First-principles data

formula	case	theory	remark	result
Si–O bond scission by water in the aqueous phase for silicon oxynitride modeled as the Si(NH₂)₂(OH)-OSiH₃ cluster	3 further explicit waters, in pure water, an alternative to the lowest path found, associative path	LC-ωPBE-D3(BJ)/SMD//B3LYP-D4	this method missed its lab check	largest free energy barrier at 25 °C measured from the reactants or any preceding minimum 75.1 kJ mol⁻¹
water-induced Al–O bond scission in aqueous AlF₂(H₂O)-OAl(OH)₂(H₂O) (a molecular model of Al₂O₃)	3 further explicit waters, in pure water, hydrolysis	ωB97M-V/SMD//B3LYP-D4	this method missed its lab check; the metal has fewer neighbors than in many solids, so may react far more easily than its film; the metal may hold too few waters; ωB97M-V's barriers on metals are below measured ones; forms with a further bridge, which can be much lower, were left out	largest free energy barrier at 25 °C measured from the reactants or any preceding minimum 49.9 kJ mol⁻¹; common logarithm of the transition-state theory (TST) rate per bond per second in pure water at 25 °C 4.0
Si–O bond scission by water in the aqueous phase for silicon oxynitride modeled as the Si(NH₂)(OH)₂-OSiH₃ cluster	3 further explicit waters, in pure water, associative path	DLPNO-CCSD(T)/CBS//B3LYP-D4 plus ωB97M-V/SMD solvation	this method missed its lab check; probably overstates the barrier, as another protonated group would leave first	largest free energy barrier at 25 °C measured from the reactants or any preceding minimum 76.3 kJ mol⁻¹; common logarithm of the transition-state theory (TST) rate per bond per second in pure water at 25 °C -0.6
the aqueous oxidation of the Ge-Si bond of Ge(SiH3)(OH)2-SiH3 (a cluster model of SiGe) by Br2	3 further explicit waters, etchant at 1 mol/L, one-step oxidation	ωB97M-V/SMD//B3LYP-D4	this method missed its lab check; ωB97M-V's barriers for Ge and SiGe are far above those from measured etch rates	largest free energy barrier at 25 °C measured from the reactants or any preceding minimum 89.2 kJ mol⁻¹; log10(k_Eyring/s⁻¹) per bond at 25 °C with 1 mol/L etchant -2.8; log10 of the dilute-limit bimolecular TST rate constant per bond in M⁻¹ s⁻¹ at 25 °C -2.8
breaking of the Si-Ge bond in a cluster model of SiGe, SiH₂(GeH₃)-GeH₃, on reaction with H₃PO₄ in the aqueous phase	3 further explicit waters, etchant at 1 mol/L, an alternative to the lowest path found, direct path with no adduct	r2SCAN-D4/SMD//B3LYP-D4	this method missed its lab check; ωB97M-V's barriers for Ge and SiGe are far above those from measured etch rates	largest free energy barrier at 25 °C measured from the reactants or any preceding minimum 114.1 kJ mol⁻¹
aqueous oxidation of the Si-H bond of Si(OSiH3)3-H (a cluster model of silicon's native oxide) by HO2⁻	3 further explicit waters, etchant at 1 mol/L, multistep oxidation	r2SCAN-D4/SMD//B3LYP-D4	this method missed its lab check	largest free energy barrier at 25 °C measured from the reactants or any preceding minimum 30.2 kJ mol⁻¹; log10(k_Eyring/s⁻¹) per bond at 25 °C with 1 mol/L etchant 7.5
zirconium–oxygen bond rupture by H₂O₂ in water, with the oxygen–oxygen bond preserved, for the Zr(OH)₃–OSi(OH)₃ cluster representing zirconium silicate	3 further explicit waters, etchant at 1 mol/L, a path on which the metal first binds the new group	PBE0-D3(BJ)/SMD//B3LYP-D4	this method missed its lab check; the metal has fewer neighbors than in many solids, so may react far more easily than its film; the metal may hold too few waters; ωB97M-V's barriers on metals are below measured ones; forms with a further bridge, which can be much lower, were left out	largest free energy barrier at 25 °C measured from the reactants or any preceding minimum 38.2 kJ mol⁻¹; log10(k_Eyring/s⁻¹) per bond at 25 °C with 1 mol/L etchant 6.1
wet-etch step in which aqueous OH⁻ breaks the Si-O bond of SiH(OSiH₃)₂-OSiH₃ (a cluster representing HSQ)	3 further explicit waters, etchant at 1 mol/L, associative path	ωB97M-V/SMD//B3LYP-D4	this method missed its lab check	largest free energy barrier at 25 °C measured from the reactants or any preceding minimum 38.7 kJ mol⁻¹; log10(k_Eyring/s⁻¹) per bond at 25 °C with 1 mol/L etchant 6.0; log10 of the dilute-limit bimolecular TST rate constant per bond in M⁻¹ s⁻¹ at 25 °C 6.0
the aqueous cleavage of the Si-C bond of Si(OH)3-C(SiH3)3 (a cluster model of SiC or SiCO) by HF2⁻	3 further explicit waters, etchant at 1 mol/L, associative path	ωB97M-V/SMD//B3LYP-D4	this method missed its lab check	largest free energy barrier at 25 °C measured from the reactants or any preceding minimum 83.4 kJ mol⁻¹; log10(k_Eyring/s⁻¹) per bond at 25 °C with 1 mol/L etchant -1.8; log10 of the dilute-limit bimolecular TST rate constant per bond in M⁻¹ s⁻¹ at 25 °C -1.8
the aqueous cleavage of the Ge-N bond of Ge(OH)3-NHGe(OH)3 (a cluster model of the oxidised surface of a nitride of Ge) by acid hydrolysis with H3O⁺	3 further explicit waters, etchant at 1 mol/L, associative path	ωB97M-V/SMD//B3LYP-D4	this method missed its lab check; a lower path may exist	largest free energy barrier at 25 °C measured from the reactants or any preceding minimum 39.0 kJ mol⁻¹; log10(k_Eyring/s⁻¹) per bond at 25 °C with 1 mol/L etchant 6.0; log10 of the dilute-limit bimolecular TST rate constant per bond in M⁻¹ s⁻¹ at 25 °C 6.0
SiH₂(GeH₃)-H + HF (Si-H cleavage in water, SiGe cluster model)	3 further explicit waters, etchant at 1 mol/L, associative path	LC-ωPBE-D3(BJ)/SMD//B3LYP-D4	this method missed its lab check	largest free energy barrier at 25 °C measured from the reactants or any preceding minimum 83.6 kJ mol⁻¹; log10(k_Eyring/s⁻¹) per bond at 25 °C with 1 mol/L etchant -1.8
aqueous cleavage of the Hf-N bond of Hf(NH2)3-NHHf(NH2)3 (a cluster model of a nitrogen-rich nitride of Hf) by HF	3 further explicit waters, etchant at 1 mol/L, a path on which the metal first binds the new group	r2SCAN-D4/SMD//B3LYP-D4	this method missed its lab check; the metal has fewer neighbors than in many solids, so may react far more easily than its film; the metal may hold too few waters; ωB97M-V's barriers on metals are below measured ones; forms with a further bridge, which can be much lower, were left out	effective activation Gibbs energy at 25 °C (maximum rise above the lowest preceding minimum, reactants and off-path minima included) 40.6 kJ mol⁻¹; log10(k_Eyring/s⁻¹) per bond at 25 °C with 1 mol/L etchant 5.7
OH⁻ attack on an Al(OH)₂(H₂O)-OAl(OH)₂(H₂O) cluster representing Al₂O₃ with Al–O bond rupture in aqueous medium	3 further explicit waters, etchant at 1 mol/L, hydrolysis	ωB97M-V/C-PCM//B3LYP-D4	this method missed its lab check; the metal has fewer neighbors than in many solids, so may react far more easily than its film; the metal may hold too few waters; ωB97M-V's barriers on metals are below measured ones; forms with a further bridge, which can be much lower, were left out	largest free energy barrier at 25 °C measured from the reactants or any preceding minimum 26.9 kJ mol⁻¹; log10(k_Eyring/s⁻¹) per bond at 25 °C with 1 mol/L etchant 8.1
oxidative attack of H₂O₂ on the In–As bond of the In(OH)₂(H₂O)–AsH₂ cluster model of InAs in water	3 further explicit waters, etchant at 1 mol/L, an alternative to the lowest path found, multistep oxidation	r2SCAN-D4/SMD//B3LYP-D4	this method missed its lab check; the metal has fewer neighbors than in many solids, so may react far more easily than its film; the metal may hold too few waters; ωB97M-V's barriers on metals are below measured ones	largest free energy barrier at 25 °C measured from the reactants or any preceding minimum 79.4 kJ mol⁻¹
B–O bond scission in B(OH)₂-OB(OH)₂, a molecular model of B₂O₃, via acidic hydrolysis with H₃O⁺ in water	3 further explicit waters, etchant at 1 mol/L, associative path	PBE0-D3(BJ)/SMD//B3LYP-D4	this method missed its lab check; probably too high, as the hydronium must stay beside the bond	largest free energy barrier at 25 °C measured from the reactants or any preceding minimum 63.1 kJ mol⁻¹; log10(k_Eyring/s⁻¹) per bond at 25 °C with 1 mol/L etchant 1.7
aqueous-phase oxidation of Si(OH)₃-GeH₃ (a cluster representing SiGe) at the Si-Ge bond by the HO₂⁻ ion	3 further explicit waters, etchant at 1 mol/L, multistep oxidation	r2SCAN-D4/SMD//B3LYP-D4	this method missed its lab check; ωB97M-V's barriers for Ge and SiGe are far above those from measured etch rates	largest free energy barrier at 25 °C measured from the reactants or any preceding minimum 39.4 kJ mol⁻¹; log10(k_Eyring/s⁻¹) per bond at 25 °C with 1 mol/L etchant 5.9
breaking of the Si-O bond in a cluster model of SiO₂, Si(OSiH₃)(OH)₂-OSiH₃, on reaction with H₃PO₄ in the aqueous phase	3 further explicit waters, etchant at 1 mol/L, an alternative to the lowest path found, associative path	r2SCAN-D4/SMD//B3LYP-D4	this method missed its lab check	largest free energy barrier at 25 °C measured from the reactants or any preceding minimum 69.3 kJ mol⁻¹
the aqueous cleavage of the Si-N bond of Si(NH2)-NH at a corner of the cage Si4(NH)6, whose other corners bear H (a cluster model of silicon nitride) by HF with H3O⁺	3 further explicit waters, etchant at 1 mol/L, its parts already together, an alternative to the lowest path found, associative path	ωB97M-V/SMD//B3LYP-D4	this method missed its lab check; ωB97M-V's Si-N barriers are far below those from measured etch rates	largest free energy barrier at 25 °C measured from the reactants or any preceding minimum 32.0 kJ mol⁻¹
aqueous reaction Si(OH)₃-N(SiH₃)₂ + HF + HCl (Si–N cleavage, silicon nitride cluster model)	3 further explicit waters, etchant at 1 mol/L, its parts already together, associative path	LC-ωPBE-D3(BJ)/SMD//B3LYP-D4	this method missed its lab check; ωB97M-V's Si-N barriers are far below those from measured etch rates	largest free energy barrier at 25 °C measured from the reactants or any preceding minimum 56.1 kJ mol⁻¹; base-10 logarithm of the per-bond Eyring rate in s⁻¹ at 25 °C and a pre-associated etchant concentration of 1 mol L⁻¹ 3.0
aqueous cleavage of the Si-O bond of SiF2-O in the ring SiF2O(SiH2O) (a cluster model of strained SiO2) by F⁻	3 further explicit waters, etchant at 1 mol/L, associative path	LC-ωPBE-D3(BJ)/SMD//B3LYP-D4	this method missed its lab check; rough, as its top isn't a saddle	largest free energy barrier at 25 °C measured from the reactants or any preceding minimum 41.3 kJ mol⁻¹; log10(k_Eyring/s⁻¹) per bond at 25 °C with 1 mol/L etchant 5.6
H₂O₂-mediated oxidation of the Si–Si bond of Si(SiH₃)(SnH₃)(OH)-SiH₃ (a molecular model of SiGeSn) in water	3 further explicit waters, etchant at 1 mol/L, one-step oxidation	LC-ωPBE-D3(BJ)/SMD//B3LYP-D4	this method missed its lab check; a lower path may exist	largest free energy barrier at 25 °C measured from the reactants or any preceding minimum 167.2 kJ mol⁻¹; log10(k_Eyring/s⁻¹) per bond at 25 °C with 1 mol/L etchant -16.5
reaction of aqueous HCl with Ga(OH)₂(H₂O)-OSn(OH)₃ (a model cluster for oxides of In, Ga, Zn or Sn, including IGZO and ITO) that breaks the Ga-O bond	3 further explicit waters, etchant at 1 mol/L, its parts already together, a path on which the metal first binds the new group	r2SCAN-D4/SMD//B3LYP-D4	this method missed its lab check; the vibrations don't confirm a saddle; the metal has fewer neighbors than in many solids, so may react far more easily than its film; the metal may hold too few waters; ωB97M-V's barriers on metals are below measured ones; forms with a further bridge, which can be much lower, were left out	largest free energy barrier at 25 °C measured from the reactants or any preceding minimum 19.9 kJ mol⁻¹; base-10 logarithm of the per-bond Eyring rate in s⁻¹ at 25 °C and a pre-associated etchant concentration of 1 mol L⁻¹ 9.3
wet-etch step in which aqueous F⁻ breaks the Sn-O bond of the SnO₂ cluster model Sn(OH)₃-OSn(OH)₃	3 further explicit waters, etchant at 1 mol/L, a second alternative to the lowest path found, a path on which the metal first binds the new group	LC-ωPBE-D3(BJ)/SMD//B3LYP-D4	this method missed its lab check; the metal has fewer neighbors than in many solids, so may react far more easily than its film; the metal may hold too few waters; ωB97M-V's barriers on metals are below measured ones; forms with a further bridge, which can be much lower, were left out	largest free energy barrier at 25 °C measured from the reactants or any preceding minimum 50.6 kJ mol⁻¹
aqueous hydrolysis of the silicon–nitrogen bond by H2O in silicon nitride modeled as the Si(NH₂)₂F-NH₂ cluster	3 further explicit waters, in pure water, an alternative to the lowest path found, associative path	LC-ωPBE-D3(BJ)/SMD//B3LYP-D4	this method missed its lab check; ωB97M-V's Si-N barriers are far below those from measured etch rates	largest free energy barrier at 25 °C measured from the reactants or any preceding minimum 63.4 kJ mol⁻¹
aqueous reaction Si(NH₂)₂F-NHSiH₃ + HF₂⁻ (Si–N scission, SiN_x cluster model)	1 further explicit water, etchant at 1 mol/L, an alternative to the lowest path found, associative path	ωB97M-V/C-PCM//B3LYP-D4	this method missed its lab check; with so few waters the separated reactants lie too high, so the etchant seems too reactive; ωB97M-V's Si-N barriers are far below those from measured etch rates	largest free energy barrier at 25 °C measured from the reactants or any preceding minimum 45.8 kJ mol⁻¹
water-induced Si–N bond scission in aqueous Si(OH)₃-NHSi(CH₃)₃ (a molecular model of SiCN)	3 further explicit waters, in pure water, an alternative to the lowest path found, associative path	ωB97M-V/C-PCM//B3LYP-D4	this method missed its lab check; ωB97M-V's Si-N barriers are far below those from measured etch rates	largest free energy barrier at 25 °C measured from the reactants or any preceding minimum 88.7 kJ mol⁻¹
the aqueous oxidation of the Si-Si bond of SiH3-SiH3 (a cluster model of silicon) by peracetic acid	3 further explicit waters, etchant at 1 mol/L, one-step oxidation	LC-ωPBE-D3(BJ)/SMD//B3LYP-D4	this method missed its lab check	largest free energy barrier at 25 °C measured from the reactants or any preceding minimum 135.6 kJ mol⁻¹; log10(k_Eyring/s⁻¹) per bond at 25 °C with 1 mol/L etchant -11.0
cleavage by aqueous HF of the Zr–N bond in a ZrF₃-NHZr(OH)₃ cluster modeling the oxidized surface of zirconium nitride	3 further explicit waters, etchant at 1 mol/L, a path on which the metal first binds the new group	PBE0-D3(BJ)/SMD//B3LYP-D4	this method missed its lab check; the metal has fewer neighbors than in many solids, so may react far more easily than its film; the metal may hold too few waters; ωB97M-V's barriers on metals are below measured ones; forms with a further bridge, which can be much lower, were left out	largest free energy barrier at 25 °C measured from the reactants or any preceding minimum 55.3 kJ mol⁻¹; log10(k_Eyring/s⁻¹) per bond at 25 °C with 1 mol/L etchant 3.1
aqueous silicon nitride etch step in which water breaks the Si-N bond of the model cluster SiF₃-N(SiH₃)₂ with the help of ethylene diamine	3 further explicit waters, etchant at 1 mol/L, associative path	r2SCAN-D4/SMD//B3LYP-D4	this method missed its lab check; ωB97M-V's Si-N barriers are far below those from measured etch rates	largest free energy barrier at 25 °C measured from the reactants or any preceding minimum 39.7 kJ mol⁻¹; log10(k_Eyring/s⁻¹) per bond at 25 °C with 1 mol/L etchant 5.8
oxidative attack of H₂O₂ on the Ga–As bond of the Ga(OH)₂(H₂O)–AsH₂ cluster model of GaAs in water	2 further explicit waters, etchant at 1 mol/L, an alternative to the lowest path found, multistep oxidation	ωB97M-V/SMD//B3LYP-D4	this method missed its lab check; probably too high, as this functional overestimates saddles with a long O-O bond; the metal has fewer neighbors than in many solids, so may react far more easily than its film; the metal may hold too few waters; ωB97M-V's barriers on metals are below measured ones	largest free energy barrier at 25 °C measured from the reactants or any preceding minimum 112.6 kJ mol⁻¹
aqueous-phase oxidation of SiH₂(OH)-Ge(GeH₃)₃ (a cluster representing SiGe) at the Si-Ge bond by the HO₂⁻ ion	3 further explicit waters, etchant at 1 mol/L, multistep oxidation	ωB97M-V/SMD//B3LYP-D4	this method missed its lab check; ωB97M-V's barriers for Ge and SiGe are far above those from measured etch rates	largest free energy barrier at 25 °C measured from the reactants or any preceding minimum 27.2 kJ mol⁻¹; log10(k_Eyring/s⁻¹) per bond at 25 °C with 1 mol/L etchant 8.0; log10 of the dilute-limit bimolecular TST rate constant per bond in M⁻¹ s⁻¹ at 25 °C 9.3
breaking of the Al-N bond in a cluster model of AlN, Al(OH)₂(H₂O)-NHAl(OH)₂(H₂O), on reaction with HBr in the aqueous phase	3 further explicit waters, etchant at 1 mol/L, its parts already together, an alternative to the lowest path found, a path on which the metal first binds the new group	ωB97M-V/C-PCM//B3LYP-D4	this method missed its lab check; the metal has fewer neighbors than in many solids, so may react far more easily than its film; the metal may hold too few waters; ωB97M-V's barriers on metals are below measured ones; forms with a further bridge, which can be much lower, were left out	largest free energy barrier at 25 °C measured from the reactants or any preceding minimum 69.4 kJ mol⁻¹